Computed values

We ran hybrid DFT (HSE06) on substitutional aluminum on the silicon site in β-Si$_3$N$_4$ (P6$_3$/m, No. 176) (q = -1) (remark: its small supercell probably lowers the symmetry) and found that its on-site spring constant k$_{min}$ of aluminum in the most compliant direction is 23.7 eV/Å², its middle eigenvalue of the on-site force-constant matrix of Al is 26.3 eV/Å² and its on-site spring constant k$_{max}$ of aluminum in the direction of greatest stiffness is 29.1 eV/Å².
We ran DFT (PBEsol) on Al on Ga's site in zinc-blende GaP (F-43m) (neutral) and found that its Al self-force constant (same in all directions) is 11.1 eV/Å².
We ran DFT (r2SCAN) on an aluminum interstitial defect in zincblende BP (q = +3) and found that its Al self-force constant (same in all directions) is 20.0 eV/Å².
We ran hybrid DFT (HSE06) on substitutional aluminum on the gallium site in GaSb (neutral charge state) and found that its Al self-force constant (same in all directions) is 8.8 eV/Å².